[r2SCAN] Pd2Pt2Zn (space group Immm): DOS(EF) (with SOC) = 0.97 per eV per atom
[r2SCAN] Sc4Rh2CuAu (space group R-3m): DOS(EF) (with SOC) = 0.57 per eV per atom
[r2SCAN] Sc6IrSe2 (space group P-62m): DOS(EF) (with SOC) = 0.94 per eV per atom
[r2SCAN] ScIr4B4 (space group P42/nmc): DOS(EF) (with SOC) = 0.42 per eV per atom, binding energy per atom relative to free atoms (SOC included) = 6.51 eV atom⁻¹
[r2SCAN] Li2Au5Cd (space group I4/mmm): DOS(EF) (with SOC) = 0.29 per eV per atom
[r2SCAN] Sr2Mg4Sn3Ge (space group P-4m2): DOS(EF) (with SOC) = 0.24 per eV per atom
[r2SCAN+rVV10] BaCaAg2Bi2 (space group P-3m1): DOS(EF) (with SOC) = 0.04 per eV per atom
[r2SCAN] MgAu2Zn5 (space group Immm): DOS(EF) (with SOC) = 0.28 per eV per atom
[r2SCAN] PbEuCu2F8 (space group I422): DOS(EF) (with SOC) = 0.66 per eV per atom
[r2SCAN] Mn2FeAuN (space group P4/mmm): DOS(EF) (with SOC) = 0.32 per eV per atom
[r2SCAN+rVV10] Ca3Rh2Bi4 (space group C2/m): DOS(EF) (with SOC) = 0.49 per eV per atom
[r2SCAN] CoRhPt2 (space group P4mm): DOS(EF) (with SOC) = 0.88 per eV per atom, binding energy per atom relative to free atoms (SOC included) = 5.10 eV atom⁻¹
[r2SCAN] Y5Au4Ga (space group P4/mmm): DOS(EF) (with SOC) = 0.52 per eV per atom
[r2SCAN] Hf3Cu4Ga4 (space group Immm): DOS(EF) (with SOC) = 0.29 per eV per atom
[r2SCAN] Y12Co6Pt (space group Im-3): DOS(EF) (with SOC) = 0.84 per eV per atom, binding energy per atom relative to free atoms (SOC included) = 4.46 eV atom⁻¹
[r2SCAN] Th2Co (space group C2/m): DOS(EF) (with SOC) = 0.88 per eV per atom
[r2SCAN] ScMg4Au5 (space group P4/mmm): DOS(EF) (with SOC) = 0.35 per eV per atom
[r2SCAN] Zr2Rh5Pt (space group Pbam): DOS(EF) (with SOC) = 0.63 per eV per atom, binding energy per atom relative to free atoms (SOC included) = 6.15 eV atom⁻¹
[r2SCAN] Ti8PtCu3 (space group P4/mmm): DOS(EF) (with SOC) = 0.43 per eV per atom, binding energy per atom relative to free atoms (SOC included) = 4.76 eV atom⁻¹
[r2SCAN] Pt2InAl (space group Pmmm): DOS(EF) (with SOC) = 0.26 per eV per atom
[r2SCAN] Ti2Pt9Ge (space group P4/mmm): DOS(EF) (with SOC) = 0.29 per eV per atom
[r2SCAN] AgMnTe2 (space group R-3m): DOS(EF) (with SOC) = 0.30 per eV per atom
[r2SCAN] MnIr3 (space group C2/m): DOS(EF) (with SOC) = 0.72 per eV per atom, binding energy per atom relative to free atoms (SOC included) = 5.83 eV atom⁻¹
[r2SCAN] PdAgAuAl (space group P4mm): DOS(EF) (with SOC) = 0.28 per eV per atom
[r2SCAN] HfTiMoRh (space group F-43m): DOS(EF) (with SOC) = 0.79 per eV per atom
[r2SCAN] V3Pd6Pt2 (space group P-1): DOS(EF) (with SOC) = 0.86 per eV per atom
[r2SCAN] HfTi5C3 (space group C2/m): DOS(EF) (with SOC) = 0.60 per eV per atom, binding energy per atom relative to free atoms (SOC included) = 6.49 eV atom⁻¹
[r2SCAN] Hf3Co2Rh (space group P4/mmm): DOS(EF) (with SOC) = 0.54 per eV per atom, binding energy per atom relative to free atoms (SOC included) = 6.01 eV atom⁻¹
[r2SCAN] LaCuAu (space group P-6m2): DOS(EF) (with SOC) = 0.63 per eV per atom
[r2SCAN] La14InSn (space group P4/mmm): DOS(EF) (with SOC) = 1.05 per eV per atom
[r2SCAN+rVV10] Sr3Pt2Bi3 (space group Cmcm): DOS(EF) (with SOC) = 0.31 per eV per atom
[r2SCAN] Hf2NiPd3 (space group P4mm): DOS(EF) (with SOC) = 0.65 per eV per atom